We ran ωB97M-V//ωB97X-D3(BJ) on the gas-phase dissociation NbF2⁺ → NbF + F⁺ (remark: not checked against measurements) and found that its ΔE_diss(0 K) is 16.09 eV.
We ran harmonic transition-state theory on r2SCAN+rVV10//rev-vdW-DF2 on the reaction Rh(cod)(Cp)* → Rh(cyclo[CCHCHCHCH])(cod)* + H* on Rh(111) precovered with 5.1 H per nm² (1.57 nm² cell, cod: 1,5-cyclooctadiene) (remark: the same calculation in rev-vdW-DF2 missed its lab check on clean surfaces' barriers; the barrier may be too high, as the path starts above the reactants' lowest state; the slab's lower magnetic state isn't used; may be too fast, as any rise to the separated fragments isn't counted) and found that its log10(k1/s⁻¹), forward step, T = 200 °C is 8.8, its log10(k1/s⁻¹), forward step, T = 300 °C is 9.5 and its log10(k1/s⁻¹), forward step, T = 400 °C is 10.1.
We ran r2SCAN-D4/SMD//B3LYP-D4 on Si–Si bond cleavage by water in the Si cluster model SiF3-SiH3 in the aqueous phase (associative pathway in pure water, 3 extra explicit H2O) (remark: this method missed its lab check; the change with temperature is unreliable) and found that its log10 of the Eyring rate constant per bond (s⁻¹) in pure water at 80 °C is -1.5 and its log10 of the Eyring rate constant per bond (s⁻¹) in pure water at 160 °C is -0.3.
We ran hybrid DFT (HSE06) on interstitial O in a stack of amorphous HfO2 between Ru(0001) electrodes (1.5 Å from the electrode's outer plane at interface 2, 10.5×10¹³ per cm²) (remark: one site in one model; run without spin; not checked against measurements) and found that its formation energy with EF at the electrode Fermi level, relative to O2 molecules is -3.05 eV.
We ran r2SCAN-D4//ωB97X-D3(BJ) on the gas-phase dissociative ionization e⁻ + PCl2(OiPr) → PCl2⁺ + OiPr + 2 e⁻ (remark: not checked against measurements) and found that its thermochemical threshold Eth(0 K) is 12.25 eV.
When the reaction CHNH* → CNH* + H* on Si-terminated PtSi(011) (axes b < a < c) is calculated with harmonic transition-state theory on optB88-vdW//rev-vdW-DF2 (remark: the same calculation in rev-vdW-DF2 missed its lab check on barriers), the log10(k1/s⁻¹), forward step, T = 200 °C is 0.8, the log10(k1/s⁻¹), forward step, T = 300 °C is 3.2, the log10(k1/s⁻¹), forward step, T = 400 °C is 4.9 and the log10(k_rev/s⁻¹) at 300 °C, per site at unit coverages is 5.2.
When an isolated pair of neutral Pd and In atoms (lowest electronic state found, spin-unrestricted) is calculated with scalar-relativistic r2SCAN, the ⟨S**2⟩ at r = 1.4 Å is 0.76, the ⟨S**2⟩ at r = 1.5 Å is 0.76, the ⟨S**2⟩ at r = 1.6 Å is 0.76, the ⟨S**2⟩ at r = 1.8 Å is 0.76, the ⟨S**2⟩ at r = 2 Å is 0.76 and the ⟨S**2⟩ at r = 2.2 Å is 0.76.
We ran PBEsol (partly with r2SCAN force constants) + T-matrix and Boltzmann transport on S on C's site in 4H-SiC (P63mc) (4H polytype, hexagonal (h) C site, neutral, 1e20 defects/cm³) (remark: the same calculation in r2SCAN missed its lab check; from a small supercell, whose images affect the defect strongly) and found that its average rate of phonon scattering by defects at 2 THz is 0.22 ns⁻¹, its average rate of phonon scattering by defects at 3 THz is 1.3 ns⁻¹, its average rate of phonon scattering by defects at 4 THz is 6.1 ns⁻¹, its average rate of phonon scattering by defects at 6 THz is 120 ns⁻¹, its average rate of phonon scattering by defects at 8 THz is 130 ns⁻¹ and its average rate of phonon scattering by defects at 12 THz is 85 ns⁻¹.
When Y on In's site in bixbyite In2O3 (Ia-3) (charge +1, spin 1/2, on the In site with 6 O at a mean 2.19 Å, about C2 symmetry, nucleus: O with 4 In at 2.11 to 2.25 Å, 2.9 Å from the atom with the most spin, mean of 2 alike) is calculated with r2SCAN on HSE06 geometries (remark: in a test radical the isotropic part was over 25% off the all-electron value), the isotropic hyperfine interaction with the oxygen-17 nucleus is -1.94 MHz and the anisotropic ¹⁷O hyperfine coupling constant b (A∥ = a + 2b) is -6.18 MHz.
We ran DFT (r2SCAN) on a Ga atom (bonded to 4 O; 3.91 Å from the defect) at an O vacancy (charge +2; the missing O was bonded to 2 In and 2 Zn; nearest metals In at 2.0 Å, In at 2.2 Å, Zn at 2.7 Å, Zn at 3.2 Å and Zn at 3.7 Å) in a-InGaZnO (In:Ga:Zn = 1:3:2) (remark: such values missed their lab check; a learned potential made the glass) and found that its ⁷¹Ga QCC (C_Q) is 14.6 MHz and its asymmetry parameter η of the electric field gradient tensor is 0.30.
When polar orthorhombic (Pca21) ZrO2 (stress-free) is calculated with r2SCAN+rVV10 (remark: not checked against measurements), the Hill average of the bulk modulus, KH is 212 GPa and the Hill-averaged shear modulus is 110 GPa.
We ran harmonic transition-state theory on rev-vdW-DF2 on the reaction CH3OH* → CH3* + OH* on Si-terminated tetragonal MoSi2(112) (remark: this method missed its lab check on barriers) and found that its log10(k1/s⁻¹), forward step, T = 200 °C is 6.0, its log10(k1/s⁻¹), forward step, T = 300 °C is 7.5, its log10(k1/s⁻¹), forward step, T = 400 °C is 8.5, its log10(k_rev/s⁻¹) at 300 °C, per site at unit coverages is -12.5 and its log10 of the reaction probability per gas-surface collision at 300 °C is -3.1.
When the removal of one surface atom as AlF3(g) on Al(110) + 26.7 F/nm² (adsorbed on the bare surface) (simulation cell with a 0.90 nm² cross-section parallel to the surface) is calculated with r2SCAN+rVV10 (remark: not checked against measurements; a rebuilt layer, which a real surface needn't reach; an upper bound), the lowest removal energy found among the sites, with any ligands supplied by the surface is 4.44 eV.
When perovskite CdSnO3 (stress-free, space group Pnma) is calculated with r2SCAN+rVV10 (remark: not checked against measurements), the effective co-ordination number of tin is 6, the largest tin shift from the ideal position is 0.00 Å and the largest oxygen shift from the ideal position is 0.68 Å.
We ran HISS on amorphous Ga2O3 with one O atom replaced by F (for EF at the conduction band minimum and ½F2 and ½O2 reservoirs, at the oxygen site formerly bound to gallium at 1.86, 1.89 and 1.96 Å) (remark: a learned potential made the glass; not checked against measurements; one site in one model) and found that its energy of formation for charge state +1 is 0.81 eV.
We ran HSE06 on r2SCAN geometries on a Ga atom (bonded to 4 O; 3.38 Å from the defect) at interstitial H (charge -1; as H on metal; nearest metals Ga at 1.6 Å, Zn at 2.5 Å, Ga at 2.7 Å, In at 2.9 Å and In at 3.3 Å) in amorphous In-Ga-Zn oxide (In:Ga:Zn = 1:4:1) (remark: such values missed their lab check; a learned potential made the glass; usually not the lowest form at this charge) and found that its ⁷¹Ga QCC (C_Q) is 21.0 MHz.
We ran optB88-vdW//rev-vdW-DF2 on *Al(CH3)Br → *Al(CH3) + *Br over Mo(110) (remark: the same calculation in rev-vdW-DF2 missed its lab check; a bond is so stretched that an adsorbate may be little more than its pieces; the top lies below the separated reactants or products) and found that its barrier height from the adsorbed reactant to the transition state is -0.01 eV.
We ran ωB97M-V/SMD//B3LYP-D4 on the intermediate in the aqueous cleavage of the Zr-N bond of ZrF3-NHZr(OH)3 (a cluster model of the oxidised surface of a nitride of Zr) by HF (3 further explicit waters, etchant at 1 mol/L, a path on which the metal first binds the new group; at this point: with the bond whole and a new group other than water on the metal) and found that its WBI(Zr–N_leaving) is 0.44, its IAO atomic charge at the Zr centre is 1.89 e, its IAO charge on the leaving N is -0.99 e and its WBI(Zr–O, new bond) is 0.35.
We ran HSE06//r2SCAN+rVV10 on the reaction O(surface) + F2(g) → 2 F(surface) + 1/2 O2(g) on initially bare monoclinic HfO2(-111), after replacing 6.9 O per nm² by 2 F each (1.31 nm² cell) (remark: not checked against measurements) and found that its mean reaction energy between zero coverage and this coverage is -4.83 eV.
We ran r2SCAN+rVV10 on ZrCp(NMe2)3 adsorbed on bare Co(0001) (molecularly adsorbed at 0.68 per nm²) and found that its total Bader charge summed over the adsorbate atoms, net of nuclear charge is -0.10 e, its Φ(with adsorbate) − Φ(without adsorbate) is -1.55 eV and its absolute Hirshfeld spin moment of the adsorbate is 0.33 μ_B.
When rock-salt GaN with 12.5% Ge substitution and 4.17% compensating cation vacancies (both per cation site) (cell and ions relaxed to zero stress, single Ga40Ge6N48 SQS cell) is calculated with DFT-PBEsol (remark: the same calculation in r2SCAN+rVV10 missed its lab check), the energy difference from the wurtzite phase, E − E_wurtzite is 728.3 meV per formula unit.
We ran LAK on r2SCAN geometries on an In atom (neighbours O at 2.05, 2.08, 2.16, 2.19 and 2.29 Å; nearest metal In at 3.14 Å; 4.93 Å from the defect) at an O vacancy (charge +1; the missing O was bonded to 1 In, 1 Ga and 2 Zn; nearest metals Ga at 1.8 Å, Zn at 1.9 Å, In at 2.5 Å, Zn at 2.8 Å and Ga at 3.6 Å) in a-InGaZnO4 (cooling rate 3 K/ps) (remark: a learned potential made the glass; it may ionize in a larger cell; this form is never the stable one in HSE06) and found that its s contribution to the local spin moment in the PAW sphere is 0.006 electrons, its α minus β p-electron population in the atom's PAW sphere is 0.003 electrons and its nd↑ − nd↓ in the atom's PAW sphere is 0.000 electrons.
When the H3PO4 pathway for Si–O cleavage of the SiO_xN_y model cluster Si(NHSiH3)2(OH)-OSiH3 in water (3 extra explicit H2O, [etchant] = 1 M, associative alternative to the lowest pathway found) is calculated with ωB97M-V/SMD//B3LYP-D4 (remark: this method missed its lab check), the Gibbs energy of activation at 25 °C taken as the largest increase from the reactants or any preceding minimum is 65.2 kJ mol⁻¹.
We ran r2SCAN + Landauer transport on the Σ3 (110) twist grain boundary in bcc V (remark: this method missed its lab check; may be that of a magnetically ordered state, which other functionals don't give; its magnetic state is unsure; may not be converged) and found that its specific resistance of the spin-up channel is 3.98 fΩ m² and its spin-down areal resistance is 4.00 fΩ m².
We ran r2SCAN-D4//PBE0-D3(BJ) on the gas-phase reaction Te(OiPr)2 → Te(OiPr) + OiPr (remark: not checked against measurements) and found that its reaction enthalpy for bond cleavage at 298 K is 226.0 kJ mol⁻¹.
We ran DFT-PBEsol on interfacial Mn in the Ru(0001)/Ti-TiN(111) coincidence interface (Ti-terminated TiN) (A = 1.01 nm² per solute, coincidence lattice of 16:13 surface meshes, azimuthal rotation 13.9°, TiN strained by 0.3% and 0.3%) (remark: not checked against measurements; an idealized interface, with no sites tried inside the TiN) and found that its segregation energy at the most stable site, relative to a substitutional site in bulk Ru (negative = favorable segregation) is -0.09 eV.
We ran rev-vdW-DF2 on SiH3SiH2 adsorbate on the silicon-terminated (111) face of TiSi2 in the C54 structure and found that its q_Bader(ads) is -0.09 e, its adsorption-induced work function shift Δφ for a surface area of 1.36 nm² per adsorbate is -0.20 eV and its highest harmonic wavenumber of the adsorbate is 2160 cm^-1.
We ran r2SCAN+rVV10 on MeSH adsorbed on bare CoSi2(111), ending in a Si-Co-Si trilayer (molecularly adsorbed at 0.91 per nm²) and found that its closest bonding distance of adsorbate S to surface Co is 2.24 Å, its largest adsorption-induced change in S-H bond length is 0.014 Å, its largest adsorption-induced change in S-C bond length is 0.011 Å and its largest adsorption-induced change in C-H bond length is 0.002 Å.
We ran DFT (r2SCAN) on interstitial H neighboring a Ge-for-Al substitution (H_i–Ge_Al) in wurtzite AlN (defect charge of 0) (remark: such values missed their lab check, which had only other elements) and found that its Al 2p EB(defective) − EB(pristine) in the initial-state picture for an atom 4.6 Å from the defect centre is -0.14 eV.
We ran r2SCAN+rVV10//rev-vdW-DF2 on bond cleavage in CH3C(CH3)CH3* yielding CH3C(CH2)CH3* and H* on the Mo/N-terminated (001) facet of β-phase Mo2N (remark: not checked against measurements) and found that its reaction energy with each species adsorbed separately is -0.35 eV.
When a free-standing (100) film of 6 cation layers cut from antipolar orthorhombic (Pbca) Hf0.5Zr0.5O2 (indexed on a 10.0 × 5.2 × 5.1 Å cell, Hf and Zr in alternate planes, at -3% biaxial strain, bare) is calculated with r2SCAN+rVV10 (remark: not checked against measurements; it may have no barrier to the lower form; only metastable), the γ_surf (mean of both faces, relative to the equally strained crystal) is 2.23 J m-2, the energy difference ΔE relative to the undeformed monoclinic (P21/c) bulk crystal is 684.8 meV per cation, the E_rel with respect to the lowest minimum located for this film is 8 meV per cation and the size of the vacuum-level shift from one face to the other is 0.02 eV.
When the reaction Ru(tmm)(CO)3 → Ru(tmm)(CO)2* + CO (Ru(tmm)(CO)3 = tricarbonyl(trimethylenemethane)ruthenium) at a full inhibitor layer of benzotriazole (bound by benzotriazole + OH* → C6H4N3* + H2O; 2.1 per nm²), less one molecule per cell, on amorphous SiO2 with 4.1 OH per nm² (1.45 nm² cell) is calculated with r2SCAN+rVV10 (remark: not checked against measurements; a lower path may exist; from a constrained structure, not a true saddle; one patch of a glass that a learned potential made; the reference layer relaxed to a lower form; the slab has a lower form), the apparent activation energy relative to the separated reactants is 1.45 eV, the ΔE‡ (from the adsorbed state) is 2.19 eV and the ETS(inhibited) − ETS(uninhibited), each at its best site is 0.42 eV.